With r²SCAN, we obtain for GdAu6Cd (Fm-3m) an elastic shear modulus of 16 GPa and a Young's modulus E of 46 GPa.
With r²SCAN, we obtain for tetragonal LaRh4As3 (P4/mmm) an elastic shear modulus of 33 GPa and a Young's modulus E of 92 GPa.